Calculated properties

compound  space group  case  functional  remark  result
aureolin (K₃CoN₆O₁₂)  -  point defect Hᵢ⁰, 44-atom cell, from the pure elements  PBEsol  -  formation energy 0.54 eV
InGa₄As₂Sb₃  R3m, rhombohedral  (112̄0) face, 6.4 Å film  HSE06  -  calculated smallest direct gap 0.943 eV
Hf₄InTe₈  R3̄m, rhombohedral  point defect Vac(Hf)⁰ (site 1 of 2), 26-atom cell  r2SCAN  -  density of states within about 0.4 eV of the Fermi level 0.277 states/eV per atom
Ti₃Ta₃Si₄  C2, monoclinic  point defect Ga(Si) (site 3 of 3), 1 in 12  PBEsol  -  substitution energy 0.84 eV
In₂SiS₃  P1̄, triclinic  -  rVV10  -  calculated smallest direct gap 1.736 eV
WMoSiGe₃  Cm, monoclinic  (010) face, 9.8 Å film  PBEsol  -  calculated band gap 0.00 eV
Heusler TiPd₂Al  -  (110) face, 15.3 Å film  HISS  -  density of states within about 0.2 eV of the Fermi level 0.456 states/eV per atom
Rh₃Ga₂Al₂  R3̄m, rhombohedral  (0001) face, 20.2 Å film  HSE06  -  calculated band gap 0.00 eV
YRu₂GeC  Cmcm, orthorhombic  -  SOGGA  -  formation energy -0.50 eV/atom
Mg₂ZnCd₃SeSTe₄  Cm, monoclinic  -  HSE12s  -  calculated band gap 1.96 eV
Rb₂Li₂PbO₄  C2/m, monoclinic  (010) face, 3.4 Å film  EV93  -  electron affinity 1.86 eV
Pb₅SnTe₆  P2/m, monoclinic  point defect Te(Pb)⁰ (site 2 of 3), 24-atom cell, from the pure elements  PBEsol  -  formation energy 1.70 eV
Ti₂Pd₂Au₂InAl  P4̄m2, tetragonal  point defect Au(In)⁰, 32-atom cell  AM05  -  density of states within about 0.4 eV of the Fermi level 0.636 states/eV per atom
YNi₄Sb₂  P4₂/mnm, tetragonal  (001) face, 10.0 Å film  HSE06  doubtful: it includes the strain energy of another functional's geometry  surface energy 1.45 J/m2
BaTeS3  Pnma  (001) surface, 5.5 Å film  SG4  -  calculated smallest direct gap 2.220 eV
Pt₃In₂  P6₃/mmc, hexagonal  point defect Cd(In) (site 2 of 3), 1 in 16  SevenNet-l3i5 (machine-learned potential)  -  substitution energy 0.46 eV